Within r²SCAN+D3(BJ), GeSbTe$_3$ (R$\bar{3}$, #148) is found to have a lowest optical phonon at the zone centre (negative if imaginary) of 39.23 cm⁻¹.

SrRh$_3$Zn$_2$ (P6/mmm, #191) was studied in SevenNet-0 (machine-learned potential), where its lowest optical phonon at the zone centre (negative if imaginary) equals 15.24 cm⁻¹.

Within HSE06+D3, ZnAsS$_3$ (C2/m, #12) (+0.5% (001) biaxial strain) is found to have a lowest optical phonon at the zone centre (negative if imaginary) of 54.25 cm⁻¹.

monoclinic MgBaB₂O₅ (No. 5) ((100) plane strained biaxially by +1%, remaining dimensions unchanged) was studied in HSE12s, where its lowest optical phonon at the zone centre (negative if imaginary) equals 98.23 cm⁻¹.

chalcopyrite AgInTe$_2$ (-1.6% (100) biaxial strain) was studied in HSE06, where its lowest optical phonon at the zone centre (negative if imaginary) equals 30.62 cm⁻¹.

Within PET-OMat-S (machine-learned potential), SrLaPt$_2$Zn$_2$ (P$\bar{3}$m1, #164) is found to have a lowest optical phonon at the zone centre (negative if imaginary) of 54.58 cm⁻¹.

Within r²SCAN+D3(BJ), Rb$_4$Ta$_3$NbO$_{12}$ (Im$\bar{3}$m, #229) is found to have a lowest optical phonon at the zone centre (negative if imaginary) of -165.6 cm⁻¹, a mean electronic relative permittivity of 5.351, a long-wavelength refractive index (mean over directions) of 2.313 and a birefringence (extraordinary less ordinary index) of 0.000.

Within PBEsol, TaNb$_3$AsBi$_3$ (Pmm2, #25) (-1.2% axial strain in the [010] direction) is found to have a lowest optical phonon at the zone centre (negative if imaginary) of 40.58 cm⁻¹.

Within HSE06, CrC2 (P6/mmm) (on the lattice of CrB2) is found to have a lowest optical phonon at the zone centre (negative if imaginary) of -1065 cm⁻¹.

AgInSeTe (I2$_1$2$_1$2$_1$, #24) was studied in PBEsol, where its lowest optical phonon at the zone centre (negative if imaginary) equals 27.31 cm⁻¹.

Within PBEsol, AgCuIn2 (I4/mmm) is found to have a lowest optical phonon at the zone centre (negative if imaginary) of 71.12 cm⁻¹.

Sc6AlGaSi4 (C2/m) was studied in PBEsol, where its lowest optical phonon at the zone centre (negative if imaginary) equals 104.1 cm⁻¹.